{"compound": "ZrO2 glass", "system": "reaction Zr-O + CH3OH → Zr-OCH3 + H-O of one molecule with one Zr-O bond, one site chosen for a low-lying transition state, bond length 2.02 Å, 6 O on the attacked Zr, 3 Zr on the leaving O at 130° and 132° to the bond, molecule alongside prior to reaction", "method": "r2SCAN+rVV10", "remark": "a learned potential made the glass; other bonds change too", "distance from the attacked Zr to the leaving O [Å]": 2.06, "distance from the attacked Zr to the molecule's O [Å]": 2.38, "distance from the molecule's O to the transferred H [Å]": 1.02, "distance from the leaving O to the transferred H [Å]": 3.19}